First-principles data

Crystal & Symmetry & System & Theory & Average DOS within approximately ±0.4 eV of the Fermi level [states/eV per atom] \\
\hline
AuNiBi & No. 216 & Ag incorporated on the Ni sublattice, 1 of 8 replaced & r2SCAN meta-GGA & 0.463 \\